Crystal, Space group, Case, Functional, Remark, Result
GaN (gallium nitride), -, "(110)-cut slab, ca. 8 Å thick, outermost gallium exchanged for boron", DFT-LDA, -, computed smallest direct gap 1.648 eV
WIrO4, Cmmm, -, PET-OMAD-S (machine-learned potential), without LO-TO splitting, highest zone-center phonon frequency 747 cm-1
ordered Ge0.9Si0.1, R3m, "In dopant on a Si site (In_Si), substituted fraction x = 1/4", GGA-PBEsol, -, lattice constant a 4.011 Å; lattice constant c 49.16 Å; mean distance from the doped site to its 4 nearest neighbours 2.566 Å; change in volume per atom 1.481 %
ordered In0.5Al0.5P, P3m1, -, GGA-PBE, doubtful, mean electron effective mass 0.15 m_e
PdNiGe2, Pmn21, "(100) surface, 7.1 Å film", GGA-PBEsol, -, density of states within about 0.2 eV of the Fermi level 0.477 states/eV per atom
Cd2SiO4 (cadmium orthosilicate), Pbam, "(010) surface plane, thickness t = 9.7 Å", DFT-LDA, -, electron affinity 4.8 eV
CdSb2Sn, P3m1, "(11-20) surface plane, thickness t = 4.6 Å", optB88-vdW, -, ionization energy 5.1 eV
Co2B (dicobalt boride), I4/mcm, "(101) surface plane, thickness t = 6.4 Å", WC, -, density of states within about 0.2 eV of the Fermi level 1.222 states/eV per atom; spin polarisation near the Fermi level -58.85 %; largest spin moment on one atom 1.258 μB
ordered Sn0.5Ge0.5, R-3m, -, GGA-PBE, -, formation energy 0.1 eV/atom
Al2Ge2La, P-3m1, "neutral Ge self-interstitial (Ge_i), -1.5% biaxial strain in the (0001) plane, 45-atom supercell", GGA-PBEsol, -, density of states within about 0.4 eV of the Fermi level 0.379 states/eV per atom
HfS8Sn3, R-3m, "Bi dopant on a S site (Bi_S) (next to 3 Sn), substituted fraction x = 1/32", optB88-vdW, doubtful, net spin moment of the cell 0.417 μB; largest spin moment on one atom 0.036 μB
Ge2Si, P3m1, "neutral vacancy on the Ge sublattice (V_Ge) (next to 1 Ge and 3 Si), 24-atom host supercell, Ge-rich regime", r²SCAN, doubtful, formation energy 2.7 eV